Simulation summary

compound  space group  functional  bulk modulus [GPa]
Cs2BiSb  P212121  r²SCAN  11